Q: What does r²SCAN give for HfCoZn2 (Pmmn)?
A: The nearest neighbours (Zn–Zn) is 2.55 Å, the nearest neighbours (Co–Zn) is 2.57 Å and the nearest neighbours (Hf–Co) is 2.62 Å.